Calculated properties

* amorphous multicomponent oxide with In, Ga and Zn cations in a mole ratio of 1:2:1, O atom (bonded to 2 In and 1 Ga; 3.38 Å from the defect) at interstitial H (charge -1; as a hydroxyl; nearest metals Ga at 2.5 Å, Ga at 2.6 Å, Ga at 2.9 Å, Ga at 3.0 Å and Zn at 3.2 Å): LAK on r²SCAN geometries (remark: such values missed their lab check; a learned potential made the glass; metals trap two of the electrons, and in HSE06 such forms are almost never as stable as charge +1) ¹⁷O quadrupole coupling constant (C_Q) 4.61 MHz
* amorphous multicomponent oxide with In, Ga and Zn cations in a mole ratio of 2:1:3, O atom (bonded to 1 In and 2 Ga; to 2 In and 2 Ga without the defect; 3.28 Å from the defect) at an O vacancy holding one H (charge -1; as H on metal; the missing O was bonded to 2 In, 1 Ga and 1 Zn; nearest metals In at 2.1 Å, Zn at 2.1 Å, Ga at 2.1 Å, In at 2.2 Å and Zn at 3.3 Å): HSE06 on r²SCAN geometries (remark: such values missed their lab check; a learned potential made the glass; metals trap two of the electrons, and in HSE06 such forms are almost never as stable as charge +1; includes a lasting rearrangement of the glass; the sign means little, as η is near 1) ¹⁷O quadrupole coupling constant (C_Q) -3.16 MHz
* amorphous InGaZnO4 with a low mass density of 5.24 g cm⁻³, O atom (bonded to 1 In and 2 Ga at 1.86 to 2.12 Å), defect-free, quenched sample 8: r2SCAN (remark: such values missed their lab check; a learned potential made the glass) ¹⁷O quadrupole coupling constant (C_Q) 5.29 MHz, EFG asymmetry parameter η 0.29
* amorphous multicomponent oxide with In, Ga and Zn cations in a mole ratio of 2:2:1, O atom (bonded to 4 In at 2.09 to 2.22 Å), defect-free, quenched sample 8: r²SCAN with semicore states (remark: such values missed their lab check; a learned potential made the glass) ¹⁷O quadrupole coupling constant (C_Q) 1.31 MHz
* amorphous multicomponent oxide with In, Ga and Zn cations in a mole ratio of 4:2:3, O atom (bonded to 2 In and 1 Ga; to 1 In, 1 Ga and 1 Zn without the defect; 1.60 Å from the defect) at interstitial H (charge -1; as a hydroxyl; nearest metals In at 2.3 Å, In at 2.5 Å, Zn at 2.5 Å, In at 2.6 Å and In at 2.8 Å): LAK on r²SCAN geometries (remark: such values missed their lab check; a learned potential made the glass; metals trap two of the electrons, and in HSE06 such forms are almost never as stable as charge +1; the sign means little, as η is near 1) ¹⁷O quadrupole coupling constant (C_Q) -3.25 MHz
* amorphous multicomponent oxide with In, Ga and Zn cations in a mole ratio of 2:1:1, O atom (bonded to 3 In and 1 Zn; 2.79 Å from the defect) at interstitial H (charge +1; as a hydroxyl; nearest metals Zn at 2.4 Å, In at 2.6 Å, Zn at 2.6 Å, Ga at 2.7 Å and In at 2.8 Å): LAK on r²SCAN geometries (remark: such values missed their lab check; a learned potential made the glass; includes a lasting rearrangement of the glass) ¹⁷O quadrupole coupling constant (C_Q) 1.52 MHz
* amorphous multicomponent oxide with In, Ga and Zn cations in a mole ratio of 4:1:1, O atom (bonded to 3 In and 1 Ga; 2.84 Å from the defect) at interstitial H (charge -1; as H on metal; nearest metals In at 1.7 Å, In at 2.1 Å, In at 3.1 Å, Ga at 3.2 Å and Ga at 3.4 Å): r2SCAN (remark: such values missed their lab check; a learned potential made the glass; usually not the lowest form at this charge) ¹⁷O quadrupole coupling constant (C_Q) -2.46 MHz, EFG asymmetry parameter η 0.87
* amorphous multicomponent oxide with In, Ga and Zn cations in a mole ratio of 3:1:1, O atom (bonded to 2 In and 2 Ga; 2.35 Å from the defect) at interstitial H (charge -1; as H on metal; nearest metals Ga at 1.7 Å, In at 1.8 Å, Zn at 2.7 Å, In at 3.2 Å and In at 3.3 Å): HSE06 on r²SCAN geometries (remark: such values missed their lab check; a learned potential made the glass; usually not the lowest form at this charge) ¹⁷O quadrupole coupling constant (C_Q) 2.42 MHz
* Ga2O3 (amorphous), O atom (bonded to 3 Ga; 3.69 Å from the defect) at interstitial H (charge +1; as a hydroxyl; nearest metals Ga at 2.4 Å, Ga at 2.4 Å, Ga at 2.7 Å, Ga at 2.7 Å and Ga at 2.7 Å): r2SCAN (remark: such values missed their lab check; a learned potential made the glass) ¹⁷O quadrupole coupling constant (C_Q) 5.84 MHz, EFG asymmetry parameter η 0.60
* amorphous multicomponent oxide with In, Ga and Zn cations in a mole ratio of 10:1:1, O atom (bonded to 2 In and 1 Ga; 3.40 Å from the defect) at an O vacancy (charge +2; the missing O was bonded to 3 In; nearest metals In at 2.3 Å, In at 2.5 Å, In at 3.0 Å, In at 3.2 Å and In at 3.5 Å): HSE06 on r²SCAN geometries (remark: such values missed their lab check; a learned potential made the glass) ¹⁷O quadrupole coupling constant (C_Q) 7.17 MHz
* amorphous multicomponent oxide with In, Ga and Zn cations in a mole ratio of 1:3:2, O atom (bonded to 2 Ga and 1 Zn; 3.31 Å from the defect) at an O vacancy (charge 0; the missing O was bonded to 2 In and 1 Ga; nearest metals In at 1.6 Å, Ga at 1.9 Å, In at 2.0 Å, Ga at 3.2 Å and Ga at 3.2 Å): HSE06 on r²SCAN geometries (remark: such values missed their lab check; a learned potential made the glass) ¹⁷O quadrupole coupling constant (C_Q) -4.38 MHz
* amorphous In-Ga mixed oxide with a molar In-to-Ga ratio of 1:2, O atom (neighbours Ga at 1.83 Å (which has 4 O), Ga at 1.98 Å (4 O), In at 2.08 Å (6 O); 3.77 Å from the defect) at interstitial H (charge -1; as H on metal; nearest metals Ga at 1.8 Å, In at 1.9 Å, In at 2.7 Å, Ga at 2.9 Å and Ga at 3.4 Å): LAK on r²SCAN geometries (remark: such values missed their lab check; a learned potential made the glass; usually not the lowest form at this charge) ¹⁷O quadrupole coupling constant (C_Q) 5.10 MHz, EFG asymmetry parameter η 0.73
* amorphous multicomponent oxide with In, Ga and Zn cations in a mole ratio of 2:3:1, O atom (bonded to 1 In and 2 Ga at 1.83 to 2.09 Å), defect-free, quenched sample 1: r²SCAN with semicore states (remark: such values missed their lab check; a learned potential made the glass) ¹⁷O quadrupole coupling constant (C_Q) 4.52 MHz
* amorphous In-Ga oxide (In:Ga = 1:1), O atom (bonded to 3 In at 2.04 to 2.10 Å), defect-free, quenched sample 1: LAK on r²SCAN geometries (remark: such values missed their lab check; a learned potential made the glass) ¹⁷O quadrupole coupling constant (C_Q) 4.71 MHz
* amorphous multicomponent oxide with In, Ga and Zn cations in a mole ratio of 1:1:2, O atom (bonded to 3 In and 1 Zn; 3.08 Å from the defect) at an O vacancy holding one H (charge -1; as H on metal; the missing O was bonded to 1 In and 2 Zn; nearest metals Zn at 1.9 Å, Zn at 2.3 Å, Zn at 2.9 Å, In at 2.9 Å and Zn at 3.3 Å): r2SCAN (remark: such values missed their lab check; a learned potential made the glass; it may ionize in a larger cell; metals trap two of the electrons, and in HSE06 such forms are almost never as stable as charge +1; includes a lasting rearrangement of the glass) ¹⁷O quadrupole coupling constant (C_Q) -2.38 MHz, EFG asymmetry parameter η 0.52
* In2O3 (amorphous), O atom (bonded to 4 In; 3.69 Å from the defect) at an O vacancy (charge 0; the missing O was bonded to 3 In; nearest metals In at 1.5 Å, In at 1.8 Å, In at 3.0 Å, In at 3.6 Å and In at 3.7 Å): r2SCAN (remark: such values missed their lab check; a learned potential made the glass; the sign means little, as η is near 1) ¹⁷O quadrupole coupling constant (C_Q) 3.16 MHz, EFG asymmetry parameter η 0.96
* amorphous multicomponent oxide with In, Ga and Zn cations in a mole ratio of 1:1:4, O atom (bonded to 4 Zn; 2.66 Å from the defect) at interstitial H (charge -1; as H on metal; nearest metals Zn at 1.7 Å, Zn at 1.8 Å, Zn at 2.2 Å, Zn at 2.7 Å and Zn at 2.9 Å): HSE06 on r²SCAN geometries (remark: such values missed their lab check; a learned potential made the glass; usually not the lowest form at this charge) ¹⁷O quadrupole coupling constant (C_Q) 0.63 MHz
* amorphous In-Zn mixed oxide with a molar In-to-Zn ratio of 5:1, O atom (bonded to 3 In and 1 Zn; 2.50 Å from the defect) at an O vacancy (charge +2; the missing O was bonded to 4 In; nearest metals In at 2.1 Å, In at 2.2 Å, In at 2.3 Å, In at 2.3 Å and In at 3.4 Å): HSE06 on r²SCAN geometries (remark: such values missed their lab check; a learned potential made the glass; includes a lasting rearrangement of the glass) ¹⁷O quadrupole coupling constant (C_Q) 2.51 MHz
* amorphous In-Zn mixed oxide with a molar In-to-Zn ratio of 1:3, O atom (bonded to 4 Zn at 1.91 to 2.14 Å), defect-free, quenched sample 4: LAK on r²SCAN geometries (remark: such values missed their lab check; a learned potential made the glass) ¹⁷O quadrupole coupling constant (C_Q) 3.68 MHz
* amorphous In-Zn mixed oxide with a molar In-to-Zn ratio of 1:1, O atom (bonded to 2 In and 2 Zn; 2.94 Å from the defect) at interstitial H (charge -1; as a hydroxyl; nearest metals Zn at 2.7 Å, In at 2.7 Å, In at 2.8 Å, Zn at 2.8 Å and In at 3.0 Å): r2SCAN (remark: such values missed their lab check; a learned potential made the glass; it may ionize in a larger cell; metals trap two of the electrons, and in HSE06 such forms are almost never as stable as charge +1; includes a lasting rearrangement of the glass) ¹⁷O quadrupole coupling constant (C_Q) -3.11 MHz, EFG asymmetry parameter η 0.73
* amorphous In-Ga oxide (In:Ga = 1:5), O atom (bonded to 3 Ga; 3.90 Å from the defect) at an O vacancy (charge +2; the missing O was bonded to 3 Ga; nearest metals Ga at 1.7 Å, Ga at 2.1 Å, Ga at 2.2 Å, Ga at 2.4 Å and Ga at 3.2 Å): LAK on r²SCAN geometries (remark: such values missed their lab check; a learned potential made the glass) ¹⁷O quadrupole coupling constant (C_Q) 4.78 MHz
* amorphous Ga-Zn mixed oxide with a molar Ga-to-Zn ratio of 1:1, O atom (bonded to 1 Ga and 2 Zn; 3.70 Å from the defect) at an O vacancy holding one H (charge -1; as H on metal; the missing O was bonded to 2 Ga and 2 Zn; nearest metals Ga at 1.5 Å, Ga at 1.6 Å, Zn at 1.9 Å, Zn at 2.4 Å and Zn at 2.9 Å): r2SCAN (remark: such values missed their lab check; a learned potential made the glass; metals trap two of the electrons, and in HSE06 such forms are almost never as stable as charge +1) ¹⁷O quadrupole coupling constant (C_Q) 3.71 MHz, EFG asymmetry parameter η 0.15
* amorphous multicomponent oxide with In, Ga and Zn cations in a mole ratio of 1:3:6, O atom (bonded to 1 Ga and 3 Zn; 2.78 Å from the defect) at interstitial H (charge -1; as a hydroxyl; nearest metals Zn at 2.5 Å, Zn at 2.5 Å, Zn at 2.6 Å, Zn at 2.8 Å and Zn at 3.0 Å): r2SCAN (remark: such values missed their lab check; a learned potential made the glass; it may ionize in a larger cell; metals trap two of the electrons, and in HSE06 such forms are almost never as stable as charge +1; the sign means little, as η is near 1) ¹⁷O quadrupole coupling constant (C_Q) 2.71 MHz, EFG asymmetry parameter η 0.91
* amorphous In-Ga-Zn oxide (In:Ga:Zn = 2:1:2), O atom (bonded to 1 In and 2 Ga; 3.19 Å from the defect) at an O vacancy (charge +2; the missing O was bonded to 2 In and 2 Zn; nearest metals In at 2.4 Å, Zn at 2.7 Å, In at 2.8 Å, Zn at 3.2 Å and In at 3.6 Å): LAK on r²SCAN geometries (remark: such values missed their lab check; a learned potential made the glass; includes a lasting rearrangement of the glass) ¹⁷O quadrupole coupling constant (C_Q) 3.95 MHz
* amorphous Ga-Zn mixed oxide with a molar Ga-to-Zn ratio of 2:1, O atom (bonded to 2 Ga and 1 Zn; 2.53 Å from the defect) at an O vacancy holding two H (charge +2; as one H on metal and a hydroxyl; the missing O was bonded to 3 Ga; nearest metals Ga at 1.6 Å, Ga at 2.0 Å, Ga at 2.3 Å, Zn at 3.1 Å and Ga at 3.2 Å): LAK on r²SCAN geometries (remark: such values missed their lab check; a learned potential made the glass) ¹⁷O quadrupole coupling constant (C_Q) 5.35 MHz
* amorphous multicomponent oxide with In, Ga and Zn cations in a mole ratio of 3:1:2, O atom (bonded to 3 In and 1 Zn; 3.40 Å from the defect) at an O vacancy (charge +2; the missing O was bonded to 2 In and 1 Zn; nearest metals Zn at 2.0 Å, In at 2.3 Å, In at 2.6 Å, Ga at 3.2 Å and Zn at 3.3 Å): r2SCAN (remark: such values missed their lab check; a learned potential made the glass) ¹⁷O quadrupole coupling constant (C_Q) -1.21 MHz, EFG asymmetry parameter η 0.76
* amorphous multicomponent oxide with In, Ga and Zn cations in a mole ratio of 3:2:1, O atom (bonded to 1 In, 1 Ga and 1 Zn; 2.80 Å from the defect) at interstitial H (charge -1; as a hydroxyl; nearest metals Zn at 2.3 Å, Ga at 2.5 Å, In at 2.7 Å, In at 2.7 Å and In at 2.7 Å): LAK on r²SCAN geometries (remark: such values missed their lab check; a learned potential made the glass; it may ionize in a larger cell; metals trap two of the electrons, and in HSE06 such forms are almost never as stable as charge +1; includes a lasting rearrangement of the glass) ¹⁷O quadrupole coupling constant (C_Q) 4.31 MHz